formula, space group, case, functional, remark, result
Pb2Ge5C, P3m1, -, TPSS, doubtful: it includes the strain energy of another functional's geometry, enthalpy of formation 0.66 eV per atom
trigonal Ru₂IrCo, #156, "+2% biaxial strain in the (0001) plane, other dimensions held", DFT-PBE, -, magnetization M 0.43 μB per atom
rock-salt AgCl, Fm-3m, +4.5% shear strain between [001] and [110], DFT-PBEsol, -, E_strain 0.597 meV atom⁻¹; tangential stress 0.212 GPa
orthorhombic TiZr₂Ta₅Si₄, #35, -2% uniaxial strain along [010], PET-MAD-S 1.6 (machine-learned potential), -, volume 16.5 Å³ per atom
orthorhombic V₂W₂CN₃, #25, +2% biaxial strain in the (001) plane, MACE-MPA-0 (machine-learned potential), -, E_strain 15.14 meV atom⁻¹; mean in-plane stress (negative in compression) 12.48 GPa
monoclinic ordered Ge₀.₂₅Si₀.₇₅O₂, #5, -, HSE06@PBE, -, calculated VBM–CBM gap 6.93 eV
YInAlN3, I4mm, at 5 GPa, DFT-r2SCAN, -, calculated VBM–CBM gap 1.49 eV
orthorhombic Ba₃Ti₂SnO₉, #65, +1.5% biaxial strain in the (010) plane, DFT-PBEsol, -, cell length a 5.778 Å; unit-cell parameter b 16.93 Å; c-axis lattice parameter 4.098 Å; density 6.382 g cm⁻³; average distance from each atom to its closest neighbor 2.157 Å; shortest Ba–neighbor distance in the first coordination shell 2.742 Å
orthorhombic TiCO₄, #65, -, SCAN, doubtful: the gap is so narrow that the bands may be crossed or inverted, calculated smallest direct gap 0.071 eV
Sr2OI2, Ibam, +0.5% biaxial strain in the (100) plane, GLLB-SC, -, calculated VBM–CBM gap 6.12 eV
PdRu3GeSi3, Pm, -, SevenNet-l3i5 (machine-learned potential), -, volume 14.3 Å³ per atom
cubic Ba₂FeSnO₆, #225, -, DFT-PBEsol, -, magnetization M 0.40 μB per atom